Simulation summary

Fe2Co3Pd4 [C2/m] / HSE06 / magnetic moment per atom: 1.54 Bohr magnetons per atom
Pu2SOF2 [P-4m2], P-4m2 order with 33% unlike pairs / HSE12 / magnetic moment per atom: 1.67 Bohr magnetons per atom
LaMn2In2B [P4/mmm], on the lattice of LaRu2In2B / PBEsol / magnetic moment per atom: 0.71 Bohr magnetons per atom
UFeS3 [Cmcm] / LDA / magnetic moment per atom: 0.40 Bohr magnetons per atom